DFT results

## regular Si–O bond in the interfacial region of SiO₂ on Si(001), 0.7 Å into the amorphous SiO2 from interface 1, total charge 0, reaction: Si-O + NH3 → Si-NH2 + H-O
RPBE + transition-state theory with a kT/h prefactor results
remark: one path at one site in one model; the bonds that change differ from those named; more than one step, with one saddle converged; not checked against measurements
common logarithm of the forward rate coefficient in s⁻¹, with zero-point correction, at 125 °C: -19.6
common logarithm of the forward rate coefficient in s⁻¹, with zero-point correction, at 400 °C: -6.1
log10 of the ZPE-corrected reverse rate constant in s⁻¹ at 125 °C: 2.2
log10 of the ZPE-corrected reverse rate constant in s⁻¹ at 400 °C: 6.8

## dangling bond on a Ga atom back-bonded to two As and one O, near the interface between Al₂O₃ and In₀.₅Ga₀.₅As(001) terminated by cations, 0.5 Å into the In0.5Ga0.5As from interface 1, the upper cation-terminated (001) face of In0.5Ga0.5As against Al2O3, total charge 0, reaction: Ga-H + H2O → Ga-OH + H2
r2SCAN+rVV10 + transition-state theory with a kT/h prefactor results
remark: one path at one site in one model; not checked against measurements
common logarithm of the forward rate coefficient in s⁻¹, with zero-point correction, at 125 °C: -0.8
common logarithm of the forward rate coefficient in s⁻¹, with zero-point correction, at 400 °C: 5.1

## a regular Si-N bond near the interface of nitrided SiO2 on the polar faces of 4H-SiC, 1.6 Å into the amorphous SiO2 from interface 1, the Si face, (0001), of 4H-SiC against nitrided SiO2, total charge 0, reaction: Si-N + HF → Si-F + H-N
HISS + transition-state theory with a kT/h prefactor results
remark: one path at one site in one model; may include a change elsewhere in the stack; not checked against measurements
common logarithm of the forward rate coefficient in s⁻¹, with zero-point correction, at 125 °C: -2.2
common logarithm of the forward rate coefficient in s⁻¹, with zero-point correction, at 400 °C: 4.2
log10 of the ZPE-corrected reverse rate constant in s⁻¹ at 125 °C: -3.9
log10 of the ZPE-corrected reverse rate constant in s⁻¹ at 400 °C: 3.2

## O vacancy near the interface of SiO₂ on the polar faces of GaN, 3.0 Å into the amorphous SiO2 from interface 1, the Ga face, (0001), of GaN against SiO2, total charge +1, reaction: Si-H-Si → Si-Si + H on a nearby anion
HSE06 + transition-state theory with a kT/h prefactor results
remark: one path at one site in one model; not checked against measurements
common logarithm of the forward rate coefficient in s⁻¹, with zero-point correction, at 125 °C: -14.2
common logarithm of the forward rate coefficient in s⁻¹, with zero-point correction, at 400 °C: -2.9

## Ge dangling bond back-bonded to three O atoms near the GeO₂/Ge(001) interface, 3.7 Å into the amorphous GeO2 from interface 2, total charge 0, reaction: Ge-H + HCl → Ge-Cl + H2
HISS + transition-state theory with a kT/h prefactor results
remark: one path at one site in one model; the reactants have a lower arrangement; not checked against measurements
common logarithm of the forward rate coefficient in s⁻¹, with zero-point correction, at 125 °C: -20.0
common logarithm of the forward rate coefficient in s⁻¹, with zero-point correction, at 400 °C: -6.3

## SiO₂ on pseudomorphic Si₀.₇₅Ge₀.₂₅(001) with the in-plane lattice constant of Si, Si dangling bond (backed by two Si and one Ge, a model of the Pb1 centre) near the interface, 1.0 Å into the Si0.75Ge0.25 from interface 1, total charge 0, reaction: Si-Cl + H2O → Si-OH + HCl
HSE06 + transition-state theory with a kT/h prefactor results
remark: one path at one site in one model; not checked against measurements
common logarithm of the forward rate coefficient in s⁻¹, with zero-point correction, at 125 °C: -2.8
common logarithm of the forward rate coefficient in s⁻¹, with zero-point correction, at 400 °C: 3.8
log10 of the ZPE-corrected reverse rate constant in s⁻¹ at 125 °C: 3.1
log10 of the ZPE-corrected reverse rate constant in s⁻¹ at 400 °C: 7.3

## ordinary Si-Si bond in the interfacial region of SiO₂ on relaxed Si₀.₅Ge₀.₅(001), 0.7 Å into the Si0.5Ge0.5 from interface 2, total charge 0, reaction: Si-Si + HF → Si-F + H-Si
r2SCAN+rVV10 + transition-state theory with a kT/h prefactor results
remark: one path at one site in one model; not checked against measurements
common logarithm of the forward rate coefficient in s⁻¹, with zero-point correction, at 125 °C: -4.0
common logarithm of the forward rate coefficient in s⁻¹, with zero-point correction, at 400 °C: 3.2
log10 of the ZPE-corrected reverse rate constant in s⁻¹ at 125 °C: -7.6
log10 of the ZPE-corrected reverse rate constant in s⁻¹ at 400 °C: 1.0

## regular Si-O bond near the interface of HfO2/nitrided SiO2 on Si(001), 1.4 Å into the amorphous SiO2 from interface 2, the first interface of SiO2 with HfO2, total charge 0, reaction: Si-O + H2O → Si-OH + H-O
r2SCAN+rVV10 + transition-state theory with a kT/h prefactor results
remark: one path at one site in one model; the reactants have a lower arrangement; not checked against measurements
common logarithm of the forward rate coefficient in s⁻¹, with zero-point correction, at 125 °C: -0.3
common logarithm of the forward rate coefficient in s⁻¹, with zero-point correction, at 400 °C: 5.3